Crystal	Space group	Case	Theory	Remark	Result
hexagonal V3Zn3Al(0001) slab	P6_3/m	10.9 Å film	DFT (PBEsol)	-	D(E) averaged from about 0.2 eV below to about 0.2 eV above E_F 0.779 states/eV per atom
trigonal Fe6Co5Ni(10-10) slab	P-3m1	3.4 Å film	DFT (r2SCAN)	doubtful	D(E) averaged from about 0.2 eV below to about 0.2 eV above E_F 0.578 states/eV per atom; spin polarization P close to the Fermi level -54.35 %